Q: What does DFT-PBEsol give for a PdIn(110) slab in No. 221 (9.2 Å thick film)?
A: The average DOS within approximately ±0.2 eV of the Fermi level is 0.391 states/eV per atom.

Q: What does DFT (LDA) give for NbSiAs in No. 129?
A: The average DOS within approximately ±0.2 eV of the Fermi level is 0.214 states/eV per atom.

Q: What does DFT-PBE give for HfTiTaN3 in No. 156?
A: The average DOS within approximately ±0.2 eV of the Fermi level is 0.365 states/eV per atom.

Task: estimate the rSCAN result for LaCo2As2 in I4/mmm.
Answer: average DOS within approximately ±0.2 eV of the Fermi level 0.557 states/eV per atom, spin polarization P close to the Fermi level -5.86 % and maximum local spin moment 1.024 μB

Task: estimate the DFT-PBEsol result for the (010) surface of ZrRuP in Pnma (7.7 Å film).
Answer: average DOS within approximately ±0.2 eV of the Fermi level 0.710 states/eV per atom

Q: What does DFT-PBEsol give for a (0001)-oriented film of Rh3Si2 (thickness ≈ 10 Å, Co substituted for the outermost Rh)?
A: The average DOS within approximately ±0.2 eV of the Fermi level is 0.769 states/eV per atom, the spin polarization P close to the Fermi level is -44.28 % and the maximum local spin moment is 0.601 μB.

Task: estimate the PBE+D3(BJ) result for a 2D form of 1T'-MoTe2 (2-layer-thick film) (remark: doubtful).
Answer: average DOS within approximately ±0.2 eV of the Fermi level 0.304 states/eV per atom

Task: estimate the vdW-DF-C09 result for a 2D form of SbVN2Cl2 in No. 160 (2-layer-thick film).
Answer: average DOS within approximately ±0.2 eV of the Fermi level 0.380 states/eV per atom, spin polarization P close to the Fermi level 16.44 % and maximum local spin moment 0.329 μB

Q: What does DFT-PBEsol give for a CuO(101) slab in No. 131 (7.6 Å thick film)?
A: The average DOS within approximately ±0.2 eV of the Fermi level is 0.693 states/eV per atom.

Task: estimate the DFT (r2SCAN) result for a CoNiSi2(100) slab in No. 4 (13.2 Å thick film).
Answer: average DOS within approximately ±0.2 eV of the Fermi level 0.310 states/eV per atom

Task: estimate the vdW-DF-cx result for SnPt2SSe5 in No. 8 (remark: doubtful).
Answer: average DOS within approximately ±0.2 eV of the Fermi level 0.074 states/eV per atom

Task: estimate the PW91 result for a PtSn4(110) slab in No. 68 (8.5 Å thick film).
Answer: average DOS within approximately ±0.2 eV of the Fermi level 0.478 states/eV per atom

Q: What does DFT-PBE give for HfSnS3Se in No. 8 (remark: doubtful)?
A: The average DOS within approximately ±0.2 eV of the Fermi level is 0.102 states/eV per atom.

Task: estimate the DFT-PBEsol result for MgHg2 in No. 139.
Answer: average DOS within approximately ±0.2 eV of the Fermi level 0.283 states/eV per atom and average vF 10.28 10⁵ m/s

Task: estimate the DFT-PBE result for BaCd2Sb2 in P-3m1 (remark: doubtful).
Answer: average DOS within approximately ±0.2 eV of the Fermi level 0.043 states/eV per atom

Q: What does DFT-PBE give for a SnCd2Se2Te(11-20) slab in No. 156 (6.3 Å thick film)?
A: The average DOS within approximately ±0.2 eV of the Fermi level is 0.283 states/eV per atom.

Q: What does MS2 give for PdPtSTe in No. 160?
A: The average DOS within approximately ±0.2 eV of the Fermi level is 0.526 states/eV per atom and the average vF is 6.459 10⁵ m/s.

Q: What does DFT-PBE give for a NiAs-type IrSn(10-10) slab (3.5 Å thick film)?
A: The average DOS within approximately ±0.2 eV of the Fermi level is 1.052 states/eV per atom.

Task: estimate the DFT-PBE result for a (001) film of CaSi (about 10 Å thick) (remark: doubtful).
Answer: average DOS within approximately ±0.2 eV of the Fermi level 0.241 states/eV per atom

Task: estimate the DFT (LDA) result for bcc Ta.
Answer: average DOS within approximately ±0.2 eV of the Fermi level 1.326 states/eV per atom and average vF 6.106 10⁵ m/s

Task: estimate the DFT-PBE result for MnFeNi2 in No. 119.
Answer: average DOS within approximately ±0.2 eV of the Fermi level 0.756 states/eV per atom, average vF 2.911 10⁵ m/s, spin polarization P close to the Fermi level -33.52 % and maximum local spin moment 3.254 μB

Task: estimate the DFT-PBE result for an AgAu(101) slab in No. 123 (11.7 Å thick film).
Answer: average DOS within approximately ±0.2 eV of the Fermi level 0.283 states/eV per atom

Q: What does optB88-vdW give for a 2D form of 6R-TaS2 (2-layer-thick film)?
A: The average DOS within approximately ±0.2 eV of the Fermi level is 0.612 states/eV per atom.

Q: What does DFT-PBE give for a RuNi3(100) slab in No. 59 (4.1 Å thick film)?
A: The average DOS within approximately ±0.2 eV of the Fermi level is 1.806 states/eV per atom.